formula & space group & theory & remark & enthalpy of formation [eV per atom] & measured \\
\hline
rhombohedral In$_5$Ga$_2$As$_7$ & R3m, No. 160 & PBEsol & - & -0.21 & - \\
orthorhombic AgSbO & Pnma, No. 62 & r²SCAN & doubtful: two programs disagree under PBEsol & -0.34 & - \\
MgSc2Co & P4/mmm & HSE06 & - & -0.37 & - \\
hexagonal YbRu$_3$B$_2$ & P6/mmm, No. 191 & PBEsol & doubtful: two programs disagree under PBEsol & -0.35 & - \\
rhombohedral Ti$_6$CSb & R$\bar{3}$, No. 148 & HSE06 & - & -0.50 & - \\
hexagonal CrB & P6$_3$/mmc, No. 194 & r²SCAN & - & 0.25 & CrB (orthorhombic, Cmcm): formation enthalpy = -75.4 kJ/mol \\
tetragonal YTaGe & I4/mmm, No. 139 & HSE06 & doubtful: it includes the strain energy of another functional's geometry & -0.68 & - \\
trigonal HfZrNb$_2$N$_4$ & P3m1, No. 156 & PET-OMat-S (machine-learned potential) & doubtful: it includes the strain energy of another functional's geometry & -1.02 & - \\